DFT results

According to r2SCAN, LiSiNO [R3m] has a direction-averaged lattice contribution to the thermal conductivity at 300 K of 121.6 W/(m·K), a phonon thermal conductivity perpendicular to the c-axis at 300 K of 166.9 W/(m·K), a κ$_{L}$,c(300 K) of 31.20 W/(m·K) and a lattice thermal conductivity (κ$_{xx}$ + κ$_{yy}$ + κ$_{zz}$)/3 at 300 K with one isotope per element of 129.2 W/(m·K).

According to optB86b-vdW, orthorhombic ruthenium diboride (+0.5% biaxial strain in the (010) plane) has a density of states N(E) averaged over approximately E$_{F}$ ± 0.2 eV of 0.226 states/eV per atom, a strain-induced change in total energy of 0.789 meV atom⁻¹ and a direction-averaged in-plane stress σ$_{ip}$ (positive for tension) of 2.981 GPa.

At the PBEsol level, Y$_{2}$CoRu$_{3}$P$_{4}$ [C222, #21] shows a bulk modulus B$_{0}$ of 178 GPa.

At the r2SCAN level, MgScCu$_{2}$ [Fm$\bar{3}$m, #225] (+2% biaxial strain in the (111) plane) (remark: without LO-TO splitting) shows a maximum zone-center phonon frequency (no LO-TO splitting) of 279 cm-1.